We ran a mean-field microkinetic model on RPBE//rev-vdW-DF2 (worse than guessing on published processes) on [RuCl2(CO)3]2 + (CH3)2NNH2 thermal ALD of Ru on an Ru(0001) substrate (doses: 10 Pa for 2 s then 100 Pa for 10 s, with 5 s purges) (remark: this model missed its lab check; the model has no sink for the precursor's carbon, so any that stays limits growth; no growth of Ru; that may be false, as this functional puts deposition too far uphill) and found that its net Ru growth per cycle at 100 °C is 0.00 atoms/nm², its net Ru growth per cycle at 200 °C is 0.00 atoms/nm² and its net Ru growth per cycle at 300 °C is 0.040 atoms/nm².